DFT results

crystal, space group, system, functional, remark, result
wurtzite AlN, P63mc, "Ta on Al's site, charge +2, no free-carrier scattering, 1e20 defects/cm³, averaged over directions", r2SCAN + T-matrix and Boltzmann transport, this method missed its lab check on dopants that give free carriers; the defect's scattering is probably a little low, lattice thermal conductivity at 300 K (with only the defect's force-constant change) 238 W/(m K)
4H-SiC, -, "Fe_Si, polytype 4H, Si h-site, defect charge -1, spin 2S = 5, no carrier-phonon scattering, N_def = 1×10²⁰ cm⁻³, orientational average", r2SCAN + T-matrix and Boltzmann transport, this method missed its lab check on dopants that give free carriers; the defect's scattering is probably a little low; leaves out scattering by the defect's spin or reorientation, lattice thermal conductivity at 300 K (free paths limited by boundaries to 20 nm) 25.3 W/(m K); lattice thermal conductivity at 300 K (free paths limited by boundaries to 100 nm) 54.7 W/(m K); lattice thermal conductivity at 300 K (free paths limited by boundaries to 1000 nm) 107 W/(m K)
cubic diamond (C), -, "Hf_C, charge q = 0, n_def = 1×10²⁰ cm⁻³", PBEsol (partly with r2SCAN force constants) + T-matrix and Boltzmann transport, "the same calculation in r2SCAN missed its lab check; from a small supercell, whose images affect the defect strongly", lattice thermal conductivity at 300 K (with only the defect's mass change) 496 W/(m K); lattice thermal conductivity at 300 K (with only the defect's force-constant change) 743 W/(m K)
tetragonal rutile SnO2, -, "P_Sn, defects of charge +1 at 1×10²⁰ cm⁻³, no scattering by free electrons or holes, mean over crystal directions", PBEsol (partly with r2SCAN force constants) + T-matrix and Boltzmann transport, the same calculation in r2SCAN missed its lab check on dopants that give free carriers, lattice thermal conductivity at 300 K (with only the defect's mass change) 33.5 W/(m K)
α-Ga2O3, R-3c, "Si on Ga's site, charge +1, no free-carrier scattering, 1e20 defects/cm³, averaged over directions", r2SCAN + T-matrix and Boltzmann transport, this method missed its lab check on dopants that give free carriers; the defect's scattering is probably a little low, lattice thermal conductivity at 300 K (free paths limited by boundaries to 20 nm) 5.64 W/(m K); lattice thermal conductivity at 300 K (free paths limited by boundaries to 100 nm) 8.69 W/(m K); lattice thermal conductivity at 300 K (free paths limited by boundaries to 1000 nm) 12.9 W/(m K)
alpha-GaN, -, "Si_i, defect charge +4, concentration 1e20 cm⁻³, carrier-phonon scattering not included", r2SCAN + T-matrix and Boltzmann transport, this method missed its lab check on dopants that give free carriers; the defect's scattering is probably a little low, lattice thermal conductivity at 300 K (perpendicular to c) 84.1 W/(m K); lattice thermal conductivity at 300 K (along c) 69.7 W/(m K)
diamond-cubic Ge, Fd-3m, "H_i, defect charge -1, concentration 1e20 cm⁻³, carrier-phonon scattering not included", PBEsol (partly with r2SCAN force constants) + T-matrix and Boltzmann transport, "the same calculation in r2SCAN missed its lab check on dopants that give free carriers; from a small supercell, whose images affect the defect strongly; the host's gap nearly or wholly closes in this functional; sensitive to a small gap between the defect's levels", lattice thermal conductivity at 300 K (free paths limited by boundaries to 20 nm) 6.17 W/(m K); lattice thermal conductivity at 300 K (free paths limited by boundaries to 100 nm) 11.8 W/(m K); lattice thermal conductivity at 300 K (free paths limited by boundaries to 1000 nm) 20.7 W/(m K)
α-Al2O3, -, "Ni_i, 1 × 10^20 defects per cm^3, each with charge +2 and 2 unpaired electrons, no scattering by free carriers, mean over crystal directions", HSE06 (partly with r2SCAN force constants) + T-matrix and Boltzmann transport, the same calculation in r2SCAN missed its lab check on dopants that give free carriers; the defect's scattering is probably a little low; leaves out scattering by the defect's spin or reorientation, "lattice thermal conductivity at 300 K (with only the defect's force-constant change, as if it had no mass) 30.8 W/(m K)"
beta-Si3N4, -, "Mn_Si, 1 × 10^20 defects per cm^3, each with charge -2 and 5 unpaired electrons, no scattering by free carriers, mean over crystal directions", HSE06 (partly with r2SCAN force constants) + T-matrix and Boltzmann transport, the same calculation in r2SCAN missed its lab check on dopants that give free carriers; the defect's scattering is probably a little low; leaves out scattering by the defect's spin or reorientation; may not be converged in the phonon mesh; this method makes the pure crystal's conductivity far too high, lattice thermal conductivity at 300 K (with only the defect's force-constant change) 88.3 W/(m K)
zinc-blende AlP, F-43m, "B on P's site, charge -2, no free-carrier scattering, 1e20 defects/cm³", PBEsol (partly with r2SCAN force constants) + T-matrix and Boltzmann transport, the same calculation in r2SCAN missed its lab check on dopants that give free carriers; the defect's scattering is probably a little low, lattice thermal conductivity at 300 K (with only the defect's force-constant change) 72.0 W/(m K)
rocksalt MgO, -, "As_i, defect charge +3, concentration 1e20 cm⁻³, carrier-phonon scattering not included", PBEsol (partly with r2SCAN force constants) + T-matrix and Boltzmann transport, the same calculation in r2SCAN missed its lab check on dopants that give free carriers; the defect's scattering is probably a little low, "lattice thermal conductivity at 300 K (with only the defect's force-constant change, as if it had no mass) 30.3 W/(m K)"
zinc-blende InP, F-43m, "V on In's site, neutral, 2 unpaired electrons, 1e20 defects/cm³", r2SCAN + T-matrix and Boltzmann transport, this method missed its lab check; leaves out scattering by the defect's spin or reorientation, lattice thermal conductivity at 300 K (free paths limited by boundaries to 20 nm) 3.97 W/(m K); lattice thermal conductivity at 300 K (free paths limited by boundaries to 100 nm) 9.20 W/(m K); lattice thermal conductivity at 300 K (free paths limited by boundaries to 1000 nm) 20.1 W/(m K)
c-Si, -, "As_Si, defect charge +1, carrier-phonon scattering not included", HSE06 (partly with r2SCAN force constants) + T-matrix and Boltzmann transport, the same calculation in r2SCAN missed its lab check on dopants that give free carriers, lattice thermal conductivity at 300 K (1e17 defects/cm³) 174 W/(m K); lattice thermal conductivity at 300 K (1e18 defects/cm³) 172 W/(m K); lattice thermal conductivity at 300 K (1e19 defects/cm³) 158 W/(m K); lattice thermal conductivity at 300 K (1e20 defects/cm³) 107 W/(m K); lattice thermal conductivity at 300 K (1e21 defects/cm³) 45.0 W/(m K)
ZB GaAs, -, "Pb_Ga, defect charge +1, concentration 1e20 cm⁻³, carrier-phonon scattering not included", HSE06 (partly with r2SCAN force constants) + T-matrix and Boltzmann transport, "the same calculation in r2SCAN missed its lab check on dopants that give free carriers; from a small supercell, whose images affect the defect strongly", lattice thermal conductivity at 300 K (with only the defect's mass change) 26.5 W/(m K)
rhombohedral GaInZnO4, R3m, "Li_Ga, orientationally averaged, ordered configuration, 1×10²⁰ cm⁻³ defects in the -2 charge state, without scattering by free carriers", HSE06 (partly with r2SCAN force constants) + T-matrix and Boltzmann transport, "the same calculation in r2SCAN missed its lab check on dopants that give free carriers; the defect's scattering is probably a little low; the real, disordered material conducts heat much less well", lattice thermal conductivity at 300 K (with only the defect's force-constant change) 20.3 W/(m K)
zincite (ZnO), -, "Sc_Zn, defects of charge +1 at 1×10²⁰ cm⁻³, no scattering by free electrons or holes, mean over crystal directions", PBEsol (partly with r2SCAN force constants) + T-matrix and Boltzmann transport, the same calculation in r2SCAN missed its lab check on dopants that give free carriers; the defect's scattering is probably a little low, lattice thermal conductivity at 300 K (with only the defect's force-constant change) 41.0 W/(m K)